Calculations on a single Ru adatom on Cu(100) with Pt in a quarter of its top layer with transition-state theory on RPBE with r2SCAN+rVV10's prefactor (remark: not checked against measurements; a lower route may have been missed; the adatom is metastable, as it's lower once it enters or rearranges the surface; the added element's arrangement is assumed; the prefactor is assumed, and may be tenfold off) yield a site-exchange rate per path with a top-layer atom, 25 °C of 9.8 s⁻¹, a site-exchange rate per path with a top-layer atom, 100 °C of 2100 s⁻¹, a site-exchange rate per path with a top-layer atom, 250 °C of 950000 s⁻¹ and a site-exchange rate per path with a top-layer atom, 400 °C of 2.8e+07 s⁻¹.
Calculations on a single Mo adatom on W(110) with Pd in a quarter of its top layer with transition-state theory on RPBE with r2SCAN+rVV10's prefactor (remark: not checked against measurements; the added element's arrangement is assumed; the prefactor is assumed, and may be tenfold off) yield a site-exchange rate per path with a top-layer atom, 25 °C of 0.0031 s⁻¹, a site-exchange rate per path with a top-layer atom, 100 °C of 3.2 s⁻¹, a site-exchange rate per path with a top-layer atom, 250 °C of 9000 s⁻¹ and a site-exchange rate per path with a top-layer atom, 400 °C of 730000 s⁻¹.
Calculations on a single Ru adatom on Ta(110) with Ni in a quarter of its top layer with transition-state theory on PBEsol (remark: not checked against measurements; the added element's arrangement is assumed; the prefactor is assumed, and may be tenfold off) yield a site-exchange rate per path with a top-layer atom, 25 °C of 4.4e+09 s⁻¹, a site-exchange rate per path with a top-layer atom, 100 °C of 1.6e+10 s⁻¹ and a site-exchange rate per path with a top-layer atom, 250 °C of 7.3e+10 s⁻¹.
With transition-state theory on RPBE with PBEsol's prefactor, we obtain for a single cobalt atom on the (100) face of molybdenum (remark: the same calculation in r2SCAN+rVV10 missed its lab check on barriers; the program warned about an electronic state; functionals disagree on its spin; the prefactor is assumed, and may be tenfold off) a site-exchange rate per path with a top-layer atom, 25 °C of 2.2e-05 s⁻¹, a site-exchange rate per path with a top-layer atom, 100 °C of 0.063 s⁻¹, a site-exchange rate per path with a top-layer atom, 250 °C of 550 s⁻¹ and a site-exchange rate per path with a top-layer atom, 400 °C of 84000 s⁻¹.